Simulation summary

crystal, system, theory, remark, energy of the heaped or upright form less the flat-lying form [eV]
Pt_2/TiN(100) (clean surface), unreacted on the surface, r2SCAN+rVV10, this method missed its lab check, 0.76